Computed values

ωB97M-V/C-PCM//B3LYP-D4 with no outer waters and a literature proton hydration energy gives the dissociation of [Co(H₂PO₄)(H₂O)₅]⁺ into [Co(HPO₄)(H₂O)₅] and H⁺ in aqueous solution (ligand, in any protonation state: phosphate) (remark: the same calculation in ωB97M-V/SMD missed its lab check; a structure keeps a stray imaginary mode) a pKa at 25 °C of 4.2.